Computed values

Ag2CdSiSeTe3 [Cm] (-3.6% biaxial strain in the (100) plane) was studied in HISS, where its volume equals 28.6 Å³ per atom.
Within evGW0@r²SCAN, Cd3BeS3Te [R3m] is found to have a calculated minimum vertical band gap of 2.228 eV.
Within r²SCAN-L, Ge3S2BrCl [Cm] is found to have a hole effective mass m_h* harmonically averaged over directions of 0.210 m0.
Within DFT-PBEsol, K4OBrI [I4mm] is found to have an enthalpy of formation of -1.47 eV/atom.
Within PET-MAD-S 1.6 (machine-learned potential), MgIn2Te4 (magnesium indium telluride) [P-42m] (remark: without LO-TO splitting) is found to have an ω_max(Γ) of 265 cm⁻¹.
In5As2Sb3 [R3m] (under biaxial strain of +1.5% in the (11-20) plane) was studied in DFT-r2SCAN (remark: without LO-TO splitting), where its ω_max(Γ) equals 203 cm⁻¹.
C16 Zr2Ni [I4/mcm] was studied in AM05, where its average DOS within approximately ±0.4 eV of the Fermi level equals 1.165 states/eV per atom.
monoclinic yttrium(III) oxide [C2/m] (+1.5% [100] uniaxial strain) was studied in DFT-HSE06, where its calculated VBM–CBM gap equals 5.61 eV. In the lab, unstrained Y2O3 (Ia-3) shows a band gap of 5.6 eV (approximate value).
Within DFT-HSE06, VSe (vanadium(II) selenide) [P-6m2] (in the TiSe lattice) is found to have a calculated VBM–CBM gap of 0.00 eV.
Al2In2GaN5 [R-3m] was studied in MACE-MPA-0 (machine-learned potential), where its elastic tensor component C44 equals 100.9 GPa, its Poisson's ratio (Hill) equals 0.279, its speed of sound (longitudinal, polycrystalline) equals 7.245 km s⁻¹, its v_t (polycrystal) equals 4.015 km s⁻¹ and its θ_D^el equals 607.5 K.
Ba2Sb [Fm-3m] was studied in rSCAN, where its volume equals 47.2 Å³ per atom.
Within rVV10, Zr3S5Se [Cm] is found to have a softest optical mode frequency at q = 0 (negative if unstable) of 58.99 cm⁻¹.
RbNaAg4Au2S4 [C2/m] was studied in r²SCAN+D3(BJ), where its hole effective mass m_h* harmonically averaged over directions equals 0.611 m0.
TiCu2Ir [Pmm2] was studied in MACE-MPA-0 (machine-learned potential) (remark: without LO-TO splitting), where its ω_max(Γ) equals 239 cm⁻¹.
Si7C [Amm2] (+3.38% shear strain between [100] and [001]) was studied in MACE-MPA-0 (machine-learned potential), where its strain energy E_s equals 3.756 meV atom⁻¹ and its shear stress equals 1.996 GPa.
Ti2IrSi2 [P4/mbm] was studied in MS-B86bl, where its enthalpy of formation equals -0.90 eV/atom.